Computed values

1. Cu2GaAlS4 (space group Fmm2): r²SCAN onset of strong absorption (10 per μm) 2.929 eV, reflectance at 589 nm 23.37 %, refractive index at 589 nm 2.866, extinction coefficient at 589 nm 0.125, refractive index at 193 nm 2.430, extinction coefficient at 193 nm 1.620
2. Al₂SeSTe (space group Cc, monoclinic): HSE06 onset of strong absorption (10 per μm) 3.744 eV, reflectance at 589 nm 17.39 %, refractive index at 589 nm 2.431, extinction coefficient at 589 nm 0.000, refractive index at 193 nm 2.566, extinction coefficient at 193 nm 2.007
3. MoWSTe₃ (space group P2₁/m, monoclinic): HSE06 onset of strong absorption (10 per μm) 1.690 eV, reflectance at 589 nm 42.28 %, refractive index at 589 nm 4.520, extinction coefficient at 589 nm 0.924, refractive index at 193 nm 1.481, extinction coefficient at 193 nm 2.195
4. NaCsGeF₆ (space group C2, monoclinic): DD-r²SCANH onset of strong absorption (10 per μm) 13.22 eV, reflectance at 589 nm 1.537 %, refractive index at 589 nm 1.283, extinction coefficient at 589 nm 0.000, refractive index at 193 nm 1.309, extinction coefficient at 193 nm 0.000